1. ordered Mg₀.₅Hg₀.₅Te [P3m1, #156]: MACE-MPA-0 (machine-learned potential) (remark: without LO-TO splitting) highest-frequency Γ mode without LO–TO splitting 224 cm-1